formula  space group  case  theory  electronic density of states near the Fermi level (within about 0.4 eV) [states/eV per atom]
LaScZn4  F-43m  Zr substituting for Sc, 1 in 4  vdW-DF2  0.722
orthorhombic IrMg6  Cmcm, orthorhombic  V(Ir)[0] defect, cell size N_atoms = 42  HSE06 hybrid DFT  0.360
tetragonal Rh2IrTi3  P4/mmm, tetragonal  -  WC  1.053
monoclinic Ga2Zn4Sc  P2/m, monoclinic  -  r2SCAN+D3(BJ)-ATM  0.285